Simulation summary

With r2SCAN+rVV10, we obtain for tetragonal MgCu2GeTe4 (#121) a shear modulus of 21 GPa and a Young modulus of 56 GPa. Calculations on Ca8Nb7O19(AsO7)(O2)3 (P1) with DFT (r2SCAN) yield a shear modulus of 39 GPa and a Young modulus of 103 GPa.